Computed values

Task: estimate the r2SCAN+rVV10//rev-vdW-DF2 result for the reaction C2H2* → 2 CH* on Mo/N-terminated β-Mo2N(001) (remark: not checked against measurements).
Answer: reaction energy relative to isolated adsorbed species, without coadsorbate interactions -1.10 eV

Q: What does RPBE//rev-vdW-DF2 give for the reaction MoF$_{5}$* + Si* → MoF$_{4}$* + SiF* on Si-terminated Mo$_{3}$Si(110) (remark: this method puts whole depositions too far uphill; a bond is so stretched that an adsorbate may be little more than its pieces)?
A: The reaction energy relative to isolated adsorbed species, without coadsorbate interactions is -0.96 eV.

Task: estimate the rev-vdW-DF2 result for the reaction Ni(Me-amd)2* + H* → Ni(Me-amd)* + HMe-amd* on Si-terminated NiSi2(111) (HMe-amd: N,N'-dimethylacetamidine, Me-amd: N,N'-dimethylacetamidinate) (remark: this method puts whole depositions too far uphill).
Answer: reaction energy relative to isolated adsorbed species, without coadsorbate interactions -0.73 eV

Task: estimate the r2SCAN+rVV10//rev-vdW-DF2 result for the reaction MoH2(EtCp)2* → MoH(EtCp)2* + H* on Mo(110) (remark: this method puts whole depositions too far uphill).
Answer: reaction energy relative to isolated adsorbed species, without coadsorbate interactions -0.28 eV

Q: What does optB88-vdW//r2SCAN+rVV10 give for the reaction [C3H4F3S]* + MoO2Cl2 → Cl* + [C3H4F3S]MoO2Cl at a full inhibitor layer of CF3C2H4SH (bound by CF3C2H4SH + NH2* → C3H4SF3* + NH3; 3.4 per nm²) on amorphous Si$_{3}$N$_{4}$ film surface with NH$_{2}$ and NH site densities of 4.3 and 4.3 nm⁻², respectively (A = 1.16 nm² per cell) (remark: not checked against measurements; its edge-sharing tetrahedra may be unusually reactive; one patch of a glass that a learned potential made; the slab has a lower form)?
A: The ΔE$_{rxn}$ (separated reactants → adsorbed products) is -0.82 eV and the overall reaction energy, separated reactants to separated products is 0.43 eV.

Task: estimate the r2SCAN+rVV10//rev-vdW-DF2 result for the reaction RhCp(CO)* → Rh(Cp)* + CO* on Si-terminated MnP-type RhSi(011) (axes b < a < c) (remark: this method puts whole depositions too far uphill).
Answer: reaction energy relative to isolated adsorbed species, without coadsorbate interactions -0.08 eV

Q: What does optB88-vdW//r2SCAN+rVV10 give for the reaction O-H* + Hf(NMe2)4 → O-Hf(NMe2)3* + HNMe2 (Hf(NMe2)4 = tetrakis(dimethylamido)hafnium) at a full inhibitor layer of aniline (bound by aniline + OH* → C6H6N* + H2O; 2.7 per nm²), less one molecule per cell, on amorphous TiO2 with 4.1 OH per nm² (1.46 nm² cell) (remark: not checked against measurements; one patch of a glass that a learned potential made; the separated products may be too high)?
A: The overall reaction energy, separated reactants to separated products is -2.11 eV.

Task: estimate the r2SCAN+rVV10 result for the reaction Si-H* + hexyne → Si-(hexyne·H)* (hexyne = 3-hexyne) on dimerized Si(100)-(2×1) surface saturated with one H atom per dimer atom (A = 1.18 nm² per cell) (remark: not checked against measurements).
Answer: ΔE$_{rxn}$ (separated reactants → adsorbed products) -2.11 eV

Task: estimate the rev-vdW-DF2 result for the formation of Al(CH$_{3}$CH(CH$_{2}$)CH$_{3}$)I* and I* from Al(CH$_{3}$CH(CH$_{2}$)CH$_{3}$)I2* on the Al$_{3}$Ta(110) surface terminated by aluminum (remark: this method puts whole depositions too far uphill).
Answer: reaction energy relative to isolated adsorbed species, without coadsorbate interactions 0.25 eV

Task: estimate the r2SCAN+rVV10//rev-vdW-DF2 result for the reaction Ti(CH3)Cl3* + Al* → Ti(CH3)Cl2* + AlCl* on Al-terminated γ-TiAl(110) (remark: this method puts whole depositions too far uphill; the energy of spin polarization is rev-vdW-DF2's; the slab's lower magnetic state isn't used).
Answer: reaction energy relative to isolated adsorbed species, without coadsorbate interactions -0.43 eV

Q: What does r2SCAN+rVV10 give for the reaction O-H* + WF6 → O-WF5* + HF on amorphous-like RuO$_{2}$ layer on Ru(0001) with 3.8 surface OH per nm² (modelling Ru's native oxide) (A = 1.57 nm² per cell) (remark: not checked against measurements; one patch of a glass that a learned potential made; other bonds change too)?
A: The ΔE$_{rxn}$ (separated reactants → adsorbed products) is -0.35 eV, the overall reaction energy, separated reactants to separated products is -0.16 eV and the reaction energy for desorption of the gaseous product is 0.20 eV.

Q: What does RPBE//rev-vdW-DF2 give for the reaction of adsorbed cyclo[CCCHCHCHCH] with adsorbed O to adsorbed cyclo[CCCCHCHCH] and OH on Ir(111) (remark: not checked against measurements)?
A: The reaction energy relative to isolated adsorbed species, without coadsorbate interactions is 1.01 eV.